Computed values

crystal  space group  case  expt.  functional  theoretical VBM–CBM gap [eV]
fcc Ti  -  -  Ti (P63/mmc): band gap 0 eV (a metal, no gap)  PBEsol  0.00
TiAg5  P-62m  constrained to the ScAg5 lattice  -  r²SCAN+SOC  0.00
CsK3Au2As2  Pm  -  -  HSE06  1.47
BeO  P63/m  -  BeO (P63mc): band gap 10.59 eV (ground-state structure, not zinc-blende; at Γ)  GW (G0W0@HSE06)  9.54
Zn2CdHgS3Se  Amm2  ε_biax = +2.25% in the (100) plane, all other strains zero  -  ωB97X  5.77
Li2YScI8  C2/m  -  -  evGW@r²SCAN  4.91
LiCdSb  P63mc  -  -  TASK  0.97
SiC  Cmmm  at a pressure of 3 GPa  SiC (phase not stated) at ambient pressure: band gap 3.25 eV  r²SCAN+D3(BJ)  0.00
AuZn3  Pm-3m  constrained to the AuNi3 lattice  unstrained AuZn3 (primitive cubic, Pm-3n): band gap 0 eV (a metal, no gap)  HISS  0.00
NdHI2  P63/mmc  +2.25% [11-20]/[0001] shear strain  -  LDA  0.00
Ag2ZnGeS4  I-42m  -  band gap 2.5 eV (tetragonal)  PBEsol  0.46
MgZn2CdTeSSe2  Pm  -  -  PBEsol+D3(BJ)  0.90
CdHfF6  Fm-3m  -  -  LDA  5.61
SrSc2TiO6  P-3m1  -  -  LDA  1.77
SnPtS2Se2  P3m1  -  -  HISS  1.36
ordered Mo0.625W0.375  Cmmm  -  -  PBEsol  0.00